DFT results

Ag2F (01-11)/cubic CdSe (110) by r2SCAN+rVV10 → minimum distance across the interface d_min 2.23 angstrom, interface dipole Δ 0.129 eV
Ag (100)/ThS2 (100) by r2SCAN+rVV10 → minimum distance across the interface d_min 2.48 angstrom, interface dipole Δ -0.745 eV
WSi2 (001)/AlP (110) by r2SCAN+rVV10 → minimum distance across the interface d_min 2.29 angstrom, interface dipole Δ -0.219 eV
Cu (100)/BaSrTi2O6 (110) [perovskite (100)], coincidence cell 2 by r2SCAN+rVV10 → minimum distance across the interface d_min 2.02 angstrom, interface dipole Δ 0.320 eV
V3Ge (100)/Si2CN4 (100) by r2SCAN+rVV10 → minimum distance across the interface d_min 2.04 angstrom, interface dipole Δ -0.960 eV
Ta2Se3 (10-1)/NiSi3P4 (100) by r2SCAN+rVV10 → minimum distance across the interface d_min 2.57 angstrom, interface dipole Δ -0.712 eV
Mo (110)/BaSb2O6 (10-11) by r2SCAN+rVV10 → minimum distance across the interface d_min 2.07 angstrom, interface dipole Δ 0.718 eV
P63/mmc CuS(0001) on C2/c Bi2Se3O10(110) by r2SCAN+rVV10 → minimum distance across the interface d_min 2.05 angstrom